Computed values

We ran ωB97M-V/C-PCM//B3LYP-D4 on the aqueous cleavage of the Si-O bond of Si(OSiH3)(OH)2-OH (a cluster model of SiO2) by HO2⁻ (keeping its O-O bond) (3 further explicit waters, etchant at 1 mol/L, associative path) (remark: this method missed its lab check) and found that its ΔG‡ at 25 °C (maximum rise in G from the reactants or any prior minimum) is 71.8 kJ/mol and its common logarithm of the transition-state theory (TST) rate per bond per second in 1 molar etchant at 25 °C is 0.2.